| Formula | Case | Functional | Remark | Harmonic wavenumber [cm-1] |
|---|---|---|---|---|
| α-cristobalite SiO<sub>2</sub>(101) with a single-silanol density of 4.9 nm⁻² | band of the Si-O stretch of O bonded to Si and Sn (mixed with the Sn-O stretch of O bonded to Si and Sn; one mode per cell) at the reacting site after the step O-SiMe3* + Sn(NMe2)4 → O-Sn(NMe2)3* + SiMe3(NMe2) (earlier: SiMe3(NMe2) binds at O-H and loses NMe2 as HNMe2), simulation cell of 1.6 nm² | rev-vdW-DF2 | such values missed their lab check in r2SCAN+rVV10; the product may have lower forms | 1026 |